With DFT-r2SCAN, we obtain for Ti2Zn3Sn in Amm2 a mean atomic volume of 16.2 Å^3/atom. With DFT-r2SCAN, we obtain for Nb5B3 in Pmc21 a mean atomic volume of 13.1 Å^3/atom.